Calculated properties

Task: estimate the r2SCAN result for the (110) surface of intermetallic CrMn2Ni in Fm-3m (4.0 Å film).
Answer: magnetization M 3.33 μB per atom

Q: What does AM05 give for Pd2CoCuO4 in P2/m (remark: doubtful: the smearing may have much effect on the result)?
A: The magnetization M is 0.00 μB per atom.

Task: estimate the r2SCAN result for the (100) surface of calcium cobalt palladium germanide (CaCoPdGe2) in I-4m2 (8.1 Å film).
Answer: magnetization M 0.18 μB per atom

Q: What does PBEsol give for rubidium holmium sulfide (RbHoS2) in R-3m (remark: not the ground state)?
A: The magnetization M is 1.00 μB per atom.